Calculated properties

We ran TASK on gallium on the silicon site near the interface of a-SiO<sub>2</sub> on a-InGaZnO<sub>4</sub> (1.0 Å into the amorphous SiO2 from interface 2, at a site bonded to 4 O) (remark: one site in one model; involves a charge at which the stack's own anions bond to each other; the same calculation in HSE06 missed its lab check) and found that its transition level above valence band of amorphous InGaZnO4 (+1/-1) is 0.01 eV.